{"compound": "ZnMgSrN₂", "space_group": "I4mm", "method": "r2SCAN", "energy of formation [eV/atom]": -0.45}
{"compound": "ordered In₀.₅Ga₀.₅As₀.₇₅Sb₀.₂₅", "space_group": "Amm2", "method": "PET-OMat-S+D3(BJ) (machine-learned potential)", "energy of formation [eV/atom]": -0.15}
{"compound": "SnAlMo₃Nb₃", "space_group": "R3", "method": "PBEsol", "energy of formation [eV/atom]": -0.20}
{"compound": "Lu₃N₂", "space_group": "R3̄m", "method": "HSE06", "energy of formation [eV/atom]": -1.43}